Q: What does RPBE + transition-state theory with r2SCAN vibrations give for AuAl₂ (gold dialuminide) (Fm-3m, #225) (stoichiometric composition) (remark: the same calculation in r2SCAN missed its lab check on diffusion in compounds; a lower path may exist)?
A: The -d ln D/d(1/k_BT) at 300 °C, D being the net-transport (not tracer) diffusivity of Au is 2.43 eV, the log10 of the mass-transport (non-tracer) diffusion coefficient of Au in cm²/s at 100 °C is -34.2, the log10 of the mass-transport (non-tracer) diffusion coefficient of Au in cm²/s at 300 °C is -22.7 and the log10 of the mass-transport (non-tracer) diffusion coefficient of Au in cm²/s at 400 °C is -19.6.